Calculated properties

| compound | space group | case | functional | remark | A$_{iso}$(¹⁷⁷Hf) [MHz] | ¹⁷⁷Hf dipolar HFC A$_{dip}$ (A∥ = A$_{iso}$ + 2A_dip) [MHz] |
|---|---|---|---|---|---|---|
| polar orthorhombic HfO$_2$ | Pca2$_1$, #29 | nearest-neighbor Si$_{Hf}$–Ti$_{Hf}$ pair, charge +1, spin 1/2, about C1 symmetry, nucleus: Hf with 7 O at 2.00 to 2.58 Å, 2.58 Å from the atom with the most spin | r2SCAN on HSE06 geometries | a lower, rearranged state exists; the electron may be partly the host's own; the isotropic part lacks core polarization | -6.75 | 0.30 |
| HfZrO$_4$ | Pc, #7 | nearest-neighbor La$_{Hf}$–Sc$_{Hf}$ pair, polar orthorhombic phase, Hf and Zr in alternate (001) planes, charge -1, spin 1/2, about C1 symmetry, nucleus: Hf with 7 O at 2.05 to 2.20 Å, 3.12 Å from the atom with the most spin | DD-PBE0 on HSE06 geometries | this charge is never the stable one; the isotropic part lacks core polarization | -8.08 | -0.25 |
| HfSiO$_4$ | I4$_1$/amd, #141 | nearest-neighbor La$_{Hf}$–La$_{Hf}$ pair, charge -1, spin 1/2, about C2h symmetry, nucleus: Hf with 8 O at 2.07 to 2.33 Å, 4.51 Å from the atom with the most spin, mean of 2 alike | PBEsol on HSE06 geometries | the isotropic part lacks core polarization | -0.72 | 1.76 |